Calculated properties

We ran PBEsol (partly with r2SCAN force constants) + T-matrix and Boltzmann transport on a sodium dopant on a carbon site in 3C-silicon carbide (1E20 defects/cm3, defect charge +2 e, 1 unpaired e⁻, Na relaxed away from the ideal site, free-carrier scattering not included) (remark: the same calculation in r2SCAN missed its lab check on dopants that give free carriers; the defect's scattering is probably a little low; leaves out scattering by the defect's spin or reorientation; from a small supercell, whose images affect the defect strongly; rough, as an atom is too loosely held to be harmonic) and found that its lattice thermal conductivity at 300 K (free paths limited by boundaries to 20 nm) is 26.7 W/(m K), its lattice thermal conductivity at 300 K (free paths limited by boundaries to 100 nm) is 52.8 W/(m K) and its lattice thermal conductivity at 300 K (free paths limited by boundaries to 1000 nm) is 81.8 W/(m K). When a cerium dopant on a gallium site in indium gallium zinc oxide in No. 160 (ordered structure, charge state +1, phonon-carrier scattering neglected, defect concentration 1×10²⁰ cm⁻³, directionally averaged) is calculated with r2SCAN + T-matrix and Boltzmann transport (remark: this method missed its lab check on dopants that give free carriers; the defect's scattering is probably a little low; the real, disordered material conducts heat much less well), the lattice thermal conductivity at 300 K (free paths limited by boundaries to 20 nm) is 4.83 W/(m K), the lattice thermal conductivity at 300 K (free paths limited by boundaries to 100 nm) is 7.91 W/(m K) and the lattice thermal conductivity at 300 K (free paths limited by boundaries to 1000 nm) is 13.0 W/(m K).